Calculated properties

compound	symmetry	system	theory	remark	result
MgO (magnesium oxide)	-	Ga$_\text{Mg}$–Sc$_\text{Mg}$, in its lowest form at each charge	DD-r²SCAN	the supercell may bias an open shell's anisotropy; not checked against measurements	(dE_f/dε_∥)_min over orientations, (001) biaxial strain, tension positive, q = -1, E$_{F}$ = E$_{VBM}$ -311 meV/%; (dE_f/dε_∥)_max over orientations, (001) biaxial strain, tension positive, q = -1, E$_{F}$ = E$_{VBM}$ -277 meV/%; strain sensitivity of the defect formation energy under [110] uniaxial tensile stress, signed minimum over orientations (q = -1, Fermi level at VBM) -179 meV/%; upper limit over orientations of the formation energy vs. tensile strain slope, uniaxial stress along [110], charge -1, Fermi energy at the valence band edge -82 meV/%
PtAl$_{2}$ (platinum dialuminide)	Fm$\bar{3}$m	vanadium-on-Pt substitution, rich limits set by the pure elements or spontaneous vacancies, ignoring other compounds	optB86b-vdW on r²SCAN geometries	not checked against measurements	V impurity formation energy in the Pt-rich limit, referenced to bulk V 4.48 eV; V impurity formation energy in the Al-rich limit, referenced to bulk V 1.83 eV